## O-modified TiN(100) (N → 2 O, 2.8 per nm²), initially bare, recoil ejection of O from the surface, kick along the outward normal to the O atom, which has 1 O-Ti bond to the surface and is outermost, 0.71 nm² cell at 0 K
r2SCAN molecular dynamics results
remark: not checked against measurements
outward kinetic energy left to the O once it has escaped (estimated after a recoil of 8.519 eV): 0.24 eV
outward kinetic energy left to the O once it has escaped (estimated after a recoil of 10.73 eV): 2.73 eV

## reaction CH3OH* → CH3* + OH* on Ir(211) precovered with 1.6 (EtCp) per nm², 1.82 nm² cell
rev-vdW-DF2 results
C-O distance in the transition state (breaking bond): 2.13 Å
magnitude of the transition state's imaginary frequency (rigid slab): 494 cm-1
net Bader charge on the adsorbate in the transition state: -0.20 e
zero-point correction to the forward barrier: -0.12 eV

## F-terminated amorphous HfO2 (6.7 F nm⁻²), surface Hf atom (bonded to 4 O and F, and to 2 F of the adsorbate; 3.3 Å below the adsorbate-free surface's top heavy atom) beside reacted NF3 (split into NO (with O from the slab, with no bond to the surface) and 3 × F (on Hf)), coverage 0.84 per nm²
r2SCAN ΔSCF on r2SCAN+rVV10 geometries results
remark: its lab check passed, but had no case like this; one small patch, and a learned potential made the glass; the surface is metastable, as it has a lower form; other products may be lower; less sure for a transition metal in a compound
core-level Hf 4f7/2 binding-energy shift (relative to the substrate's own line): 0.39 eV
initial-state part of the Hf 4f7/2 shift (relative to the substrate's own line): 0.15 eV
final-state (screening) part of the Hf 4f7/2 shift (relative to the substrate's own line): 0.24 eV

## purple gold (AuAl2) (space group Fm-3m), B_i defect, most stable site, B taken from B2H6 with release of H2
PBEsol on rescaled r2SCAN geometries results
remark: not checked against measurements; the lowest interstitial has a host atom off its site, which may take a high barrier to reach
solution energy (without zero-point energy): 2.69 eV
solution energy (with zero-point energy from r2SCAN): 2.32 eV

## O dangling bond (backed by one Si) with added CH3 near the interface of SiO2 on Si(001) (model 2), 3.8 Å into the amorphous SiO2 from interface 2
r²SCAN results
remark: one site in one model; its depth differs with its charge; the site was built around H, so may be tight; a lower structure may be missing; not checked against measurements
passivation reaction energy (negative if exothermic) exchanging atoms with graphite and H2 molecules (Fermi level at mid-gap of Si): -1.32 eV
passivation reaction energy (negative if exothermic) from CH4, releasing 1/2 H2 (Fermi level at mid-gap of Si): -0.08 eV

## bond scission CH3CH2OH(a) → CH3CHOH(a) + H(a) on Mo(110) with an ethylbenzene adlayer of 1.7 molecules/nm², 1.75 nm² cell, PhEt: ethylbenzene
optB88-vdW//rev-vdW-DF2 results
remark: not checked against measurements; the search may have missed a lower arrangement of the layer
reaction energy (each species adsorbed separately): -0.34 eV

## silicon (Si), nearest-neighbor Mn_i–Ga_Si pair, charge 0, spin 2, about Cs symmetry, nucleus: Si with 3 Si at 2.35 to 2.39 Å, 1 Ga at 2.47 Å and 1 Mn at 2.70 Å, 2.7 Å from the atom with the most spin, mean of 2 alike
r2SCAN on HSE06 geometries results
remark: the isotropic part lacks core polarization
isotropic ²⁹Si hyperfine coupling a: -6.82 MHz
axial ²⁹Si hyperfine coupling b (A∥ = a + 2b): -2.24 MHz

## the gas-phase protolysis Ti(CH3)Cl3 + CH3OH → Ti(CH3O)Cl3 + CH4
ωB97M-V//ωB97X-D3(BJ) results
remark: this method missed its lab check on activation energies
activation enthalpy at 298 K (from separated reactants, singlet path): 39.8 kJ/mol

## single O vacancy in the near-interface region of an amorphous SiO2/(-201)-oriented β-Ga2O3 structure, 0.4 Å into the amorphous SiO2 from interface 1, total charge 0, reaction: the O vacancy + H2 → 2 H on its cations
r²SCAN results
remark: one path at one site in one model; only H's modes are counted, with one too many at the saddle; not checked against measurements
zero-point correction to the forward barrier (with hydrogen): 0.039 eV
zero-point correction to the forward barrier (with deuterium): 0.028 eV
zero-point correction to the reverse barrier (with hydrogen): -0.045 eV
zero-point correction to the reverse barrier (with deuterium): -0.032 eV
zero-point correction to the reaction energy (with hydrogen): 0.084 eV
zero-point correction to the reaction energy (with deuterium): 0.059 eV

## amorphous silicon oxycarbide with 9% C and no H (modelled as Si42C10O64), reaction Si-C + CH3OH → Si-OCH3 + H-C of one molecule with one Si-C bond, mean over 3 typical bonds
PBE0-D3(BJ) on r2SCAN+rVV10 geometries results
remark: barely checked against measurements; the glass is a bond-switching model; probably about 0.2 eV too low, to judge by coupled cluster on molecules; at some sites it includes the molecule's move from another atom, where it may react more easily
activation barrier (from the molecule's lowest state beside the bond): 3.43 eV

## carbon-depositing step CH3C* → CH3* + C* on the (100) face of rhodium
RPBE//rev-vdW-DF2 results
activation barrier from the adsorbed reactant: 1.23 eV

## a-Si3N4 with NH2 and NH surface densities of 4.3 and 4.3 nm⁻², band of the antisymmetric Si-N stretch of N bonded to Hf and three Si (the higher in wavenumber of 2 such; 2 modes per cell) at the reacting site after the step N-H* + HfCl4 → N-HfCl3* + HCl, 1.2 nm² cell
r2SCAN+rVV10 results
remark: not checked against measurements; one small patch, and a learned potential made the glass; the product may have lower forms
infrared intensity (per cell, field normal to the surface): 12 km/mol